First-principles data

* FrAsSe₃ (P2₁): r²SCAN shortest nearest-neighbor distance 2.274 Å